LiAgScInO<sub>4</sub> (space group No. 11)
functional: DFT-r2SCAN
volume: 12.4 Å³ per atom

LaBiO<sub>3</sub> (space group No. 166)
functional: DFT-r2SCAN
volume: 18.5 Å³ per atom

Ca9Re10O40 (space group I-4)
functional: DFT-r2SCAN
volume: 13.3 Å³ per atom

Fe<sub>3</sub>PtB (space group No. 221)
functional: DFT-r2SCAN
volume: 11.9 Å³ per atom